## Pa2H2Te3 [Immm]
r2SCAN results
magnetic moment: 0.29 μB/atom

## VMnNi14 [P4/mmm]
r2SCAN results
formation energy: -0.07 eV/atom